Simulation summary

r2SCAN run on LaPt2Al in Pnma finished: lanthanum 5d density of states at the Fermi energy per eV per lanthanum atom = 0.67, lanthanum 4f density of states at the Fermi energy per eV per lanthanum atom = 0.095, platinum 5d density of states at the Fermi energy per eV per platinum atom = 0.20, aluminum 3p density of states at the Fermi energy per eV per aluminum atom = 0.62
r2SCAN run on La2RhCu3Ge4 in P-4m2 finished: lanthanum 5d density of states at the Fermi energy per eV per lanthanum atom = 0.69, lanthanum 4f density of states at the Fermi energy per eV per lanthanum atom = 0.10, rhodium 4d density of states at the Fermi energy per eV per rhodium atom = 1.10, copper 3d density of states at the Fermi energy per eV per copper atom = 0.15, germanium 4s density of states at the Fermi energy per eV per germanium atom = 0.061, germanium 4p density of states at the Fermi energy per eV per germanium atom = 0.42
r2SCAN run on SrPd2Ag10 in Fmmm finished: strontium 4d density of states at the Fermi energy per eV per strontium atom = 0.43, palladium 4d density of states at the Fermi energy per eV per palladium atom = 0.27, silver 4d density of states at the Fermi energy per eV per silver atom = 0.043
r2SCAN run on Gd5Sn4 in Pnma finished: gadolinium 5d density of states at the Fermi energy per eV per gadolinium atom = 0.53, gadolinium 4f density of states at the Fermi energy per eV per gadolinium atom = 0.001, tin 5s density of states at the Fermi energy per eV per tin atom = 0.006, tin 5p density of states at the Fermi energy per eV per tin atom = 0.084
r2SCAN run on ScZrC in P21/c finished: scandium 3d density of states at the Fermi energy per eV per scandium atom = 0.78, zirconium 4d density of states at the Fermi energy per eV per zirconium atom = 1.01, carbon 2p density of states at the Fermi energy per eV per carbon atom = 0.090
r2SCAN run on NiCuAuZn in Pmmm finished: nickel 3d density of states at the Fermi energy per eV per nickel atom = 0.36, copper 3d density of states at the Fermi energy per eV per copper atom = 0.078, gold 5d density of states at the Fermi energy per eV per gold atom = 0.046, zinc 3d density of states at the Fermi energy per eV per zinc atom = 0.006
r2SCAN run on HfTaAl2 in P4/mmm finished: hafnium 5d density of states at the Fermi energy per eV per hafnium atom = 0.67, tantalum 5d density of states at the Fermi energy per eV per tantalum atom = 0.86, aluminum 3p density of states at the Fermi energy per eV per aluminum atom = 0.16
r2SCAN run on Hf10VSnSb4 in I422 finished: hafnium 5d density of states at the Fermi energy per eV per hafnium atom = 0.82, vanadium 3d density of states at the Fermi energy per eV per vanadium atom = 0.84, tin 5s density of states at the Fermi energy per eV per tin atom = 0.010, tin 5p density of states at the Fermi energy per eV per tin atom = 0.081, antimony 5s density of states at the Fermi energy per eV per antimony atom = 0.011, antimony 5p density of states at the Fermi energy per eV per antimony atom = 0.086
r2SCAN run on Sc3Ni2Ga in P4/mmm finished: scandium 3d density of states at the Fermi energy per eV per scandium atom = 0.54, nickel 3d density of states at the Fermi energy per eV per nickel atom = 0.56, gallium 4s density of states at the Fermi energy per eV per gallium atom = 0.027, gallium 4p density of states at the Fermi energy per eV per gallium atom = 0.37
r2SCAN run on Ba2IrAuGe in P4/nmm finished: barium 5d density of states at the Fermi energy per eV per barium atom = 0.81, iridium 5d density of states at the Fermi energy per eV per iridium atom = 0.30, gold 5d density of states at the Fermi energy per eV per gold atom = 0.029, germanium 4s density of states at the Fermi energy per eV per germanium atom = 0.042, germanium 4p density of states at the Fermi energy per eV per germanium atom = 0.26
r2SCAN run on MgTaPd2 in P4/mmm finished: tantalum 5d density of states at the Fermi energy per eV per tantalum atom = 1.00, palladium 4d density of states at the Fermi energy per eV per palladium atom = 0.25
r2SCAN run on Y2MnPdC in P4/mmm finished: yttrium 4d density of states at the Fermi energy per eV per yttrium atom = 0.65, manganese 3d density of states at the Fermi energy per eV per manganese atom = 0.43, palladium 4d density of states at the Fermi energy per eV per palladium atom = 0.14, carbon 2p density of states at the Fermi energy per eV per carbon atom = 0.16
r2SCAN run on YZrAl4 in F-43m finished: yttrium 4d density of states at the Fermi energy per eV per yttrium atom = 0.43, zirconium 4d density of states at the Fermi energy per eV per zirconium atom = 0.94, aluminum 3p density of states at the Fermi energy per eV per aluminum atom = 0.052
r2SCAN run on LaMgPd2 in Pmmn finished: lanthanum 5d density of states at the Fermi energy per eV per lanthanum atom = 0.77, lanthanum 4f density of states at the Fermi energy per eV per lanthanum atom = 0.064, palladium 4d density of states at the Fermi energy per eV per palladium atom = 0.11
r2SCAN run on VCr3Al in Cm finished: vanadium 3d density of states at the Fermi energy per eV per vanadium atom = 0.88, chromium 3d density of states at the Fermi energy per eV per chromium atom = 0.53, aluminum 3p density of states at the Fermi energy per eV per aluminum atom = 0.26
r2SCAN run on YZn3 in Pnma finished: yttrium 4d density of states at the Fermi energy per eV per yttrium atom = 0.98, zinc 3d density of states at the Fermi energy per eV per zinc atom = 0.010